Formula  Symmetry  Case  Functional  Remark  Result  experimental value
Co2 Ni3 Si10  Immm, No. 71  -  r²SCAN  doubtful: the average over energy may be far from the value at the Fermi level itself, and can even change the other way  density of states within about 0.4 eV of the Fermi energy 0.145 states/eV per atom  -
Nb1 S2 Se6 Sn3  P3m1, No. 156  -  LDA  -  density of states within about 0.4 eV of the Fermi energy 0.275 states/eV per atom  -
S4 Sc1 Si4 V2 Y1  I4mm, No. 107  (001) in-plane biaxial strain of +1.6%  LDA  -  density of states within about 0.4 eV of the Fermi energy 0.479 states/eV per atom  -
WMo2N3  P63/mmc  -  r²SCAN  -  density of states within about 0.4 eV of the Fermi energy 0.440 states/eV per atom  -
Fe3 Li3 Nb1 O8  R-3m, No. 166  -  PBE  -  density of states within about 0.4 eV of the Fermi energy 0.329 states/eV per atom; highest spin moment of any atom 3.866 μB  -
As1 Co1 Rh1  Pnma, No. 62  -  LDA  -  density of states within about 0.4 eV of the Fermi energy 0.888 states/eV per atom; highest spin moment of any atom 0.000 μB  -
Al6 Ba1 Hf1 Ni4  P6/mmm, No. 191  (0001) in-plane biaxial strain of +1.2%  LDA  -  density of states within about 0.4 eV of the Fermi energy 0.608 states/eV per atom  -
vanadium hemicarbide  Fd-3m, No. 227  -  PBE  -  density of states within about 0.4 eV of the Fermi energy 0.932 states/eV per atom  -
Ge2 Ni5 Pt1 Si4  Pm, No. 6  +3% (010) biaxial strain, out-of-plane dimension fixed  PBEsol  -  density of states within about 0.4 eV of the Fermi energy 0.311 states/eV per atom; avg. in-plane stress (+ = tension) 10.14 GPa  -
B2 MnHg  -  (111) in-plane biaxial strain of -1.5%  PBE  -  density of states within about 0.4 eV of the Fermi energy 0.604 states/eV per atom; highest spin moment of any atom 3.778 μB; strain energy 4.683 meV atom⁻¹; avg. in-plane stress (+ = tension) -2.698 GPa  unstrained MnHg (Pm-3m): ordered moment 3.9 μB (for Mn, neutron diffraction)
As1 Ca3 Nb1 O7  I4mm, No. 107  -  BLYP  -  density of states within about 0.4 eV of the Fermi energy 0.067 states/eV per atom  -
Al10 Ba10 Bi1 In1  Pmm2, No. 25  (001) in-plane biaxial strain of +0.8%  PBEsol  -  density of states within about 0.4 eV of the Fermi energy 0.534 states/eV per atom; strain energy 0.926 meV atom⁻¹; avg. in-plane stress (+ = tension) 0.569 GPa  -